compound	space group	case	functional	lattice parameter along the a axis [Å]	avg. dopant–NN distance (14 neighbors) [Å]	volumetric strain based on volume per atom [%]
Nb6RhAu	Pm-3	V substituting for Nb, 1 in 24	DFT (r2SCAN)	5.168	2.975	-0.811